{"compound": "Pd-Cu-Ag-Au compound Pd2Cu2Ag2Au", "space_group": "No. 12", "method": "DFT (r2SCAN)", "ε2 at 0.5 eV excluding the intraband (Drude) term": 67, "ε2 at 0.75 eV excluding the intraband (Drude) term": 34, "ε2 at 1 eV excluding the intraband (Drude) term": 20, "ε2 at 1.25 eV excluding the intraband (Drude) term": 18, "ε2 at 1.5 eV excluding the intraband (Drude) term": 18, "ε2 at 2 eV excluding the intraband (Drude) term": 14}
{"compound": "LaAu2AlGe", "space_group": "P4/nmm", "method": "DFT (r2SCAN)", "ε2 at 0.5 eV excluding the intraband (Drude) term": 52, "ε2 at 0.75 eV excluding the intraband (Drude) term": 34, "ε2 at 1 eV excluding the intraband (Drude) term": 25, "ε2 at 1.25 eV excluding the intraband (Drude) term": 15, "ε2 at 1.5 eV excluding the intraband (Drude) term": 14, "ε2 at 2 eV excluding the intraband (Drude) term": 15}
{"compound": "NbMoB", "space_group": "Cmcm", "method": "DFT (r2SCAN)", "ε2 at 0.5 eV excluding the intraband (Drude) term": 53, "ε2 at 0.75 eV excluding the intraband (Drude) term": 48, "ε2 at 1 eV excluding the intraband (Drude) term": 41, "ε2 at 1.25 eV excluding the intraband (Drude) term": 33, "ε2 at 1.5 eV excluding the intraband (Drude) term": 30, "ε2 at 2 eV excluding the intraband (Drude) term": 26}
{"compound": "Ce2InGe2", "space_group": "P4/mbm", "method": "DFT (r2SCAN)", "ε2 at 0.5 eV excluding the intraband (Drude) term": 45, "ε2 at 0.75 eV excluding the intraband (Drude) term": 33, "ε2 at 1 eV excluding the intraband (Drude) term": 29, "ε2 at 1.25 eV excluding the intraband (Drude) term": 26, "ε2 at 1.5 eV excluding the intraband (Drude) term": 24, "ε2 at 2 eV excluding the intraband (Drude) term": 22}
{"compound": "palladium gold oxide (PdAu2O4)", "space_group": "No. 130", "method": "DFT (r2SCAN)", "ε2 at 3 eV excluding the intraband (Drude) term": 10, "ε2 at 5 eV excluding the intraband (Drude) term": 4.8}
{"compound": "Y4PTe3", "space_group": "No. 139", "method": "r2SCAN+rVV10", "ε2 at 0.5 eV excluding the intraband (Drude) term": 10, "ε2 at 0.75 eV excluding the intraband (Drude) term": 23, "ε2 at 1 eV excluding the intraband (Drude) term": 18, "ε2 at 1.25 eV excluding the intraband (Drude) term": 5.4, "ε2 at 1.5 eV excluding the intraband (Drude) term": 3.1, "ε2 at 2 eV excluding the intraband (Drude) term": 2.2}
{"compound": "Sr2In7Ga", "space_group": "P-4m2", "method": "DFT (r2SCAN)", "ε2 at 3 eV excluding the intraband (Drude) term": 15, "ε2 at 5 eV excluding the intraband (Drude) term": 3.6}
{"compound": "calcium palladium antimonide (Ca2PdSb2)", "space_group": "No. 12", "method": "r2SCAN+rVV10", "ε2 at 0.5 eV excluding the intraband (Drude) term": 34, "ε2 at 0.75 eV excluding the intraband (Drude) term": 15, "ε2 at 1 eV excluding the intraband (Drude) term": 12, "ε2 at 1.25 eV excluding the intraband (Drude) term": 10, "ε2 at 1.5 eV excluding the intraband (Drude) term": 11, "ε2 at 2 eV excluding the intraband (Drude) term": 12}
{"compound": "barium gold tin germanide (BaAuSnGe2)", "space_group": "No. 107", "method": "DFT (r2SCAN)", "ε2 at 3 eV excluding the intraband (Drude) term": 15, "ε2 at 5 eV excluding the intraband (Drude) term": 7.0}
{"compound": "RbCd4As2P", "space_group": "No. 166", "method": "r2SCAN+rVV10", "ε2 at 0.5 eV excluding the intraband (Drude) term": 1.2, "ε2 at 0.75 eV excluding the intraband (Drude) term": 1.3, "ε2 at 1 eV excluding the intraband (Drude) term": 1.8, "ε2 at 1.25 eV excluding the intraband (Drude) term": 3.2, "ε2 at 1.5 eV excluding the intraband (Drude) term": 6.8, "ε2 at 2 eV excluding the intraband (Drude) term": 6.8}
{"compound": "ScZrV2Sb2", "space_group": "I4mm", "method": "DFT (r2SCAN)", "ε2 at 0.5 eV excluding the intraband (Drude) term": 36, "ε2 at 0.75 eV excluding the intraband (Drude) term": 29, "ε2 at 1 eV excluding the intraband (Drude) term": 26, "ε2 at 1.25 eV excluding the intraband (Drude) term": 24, "ε2 at 1.5 eV excluding the intraband (Drude) term": 24, "ε2 at 2 eV excluding the intraband (Drude) term": 18}
{"compound": "PdAg4Au5", "space_group": "P4/mmm", "method": "DFT (r2SCAN)", "ε2 at 3 eV excluding the intraband (Drude) term": 7.3, "ε2 at 5 eV excluding the intraband (Drude) term": 4.6}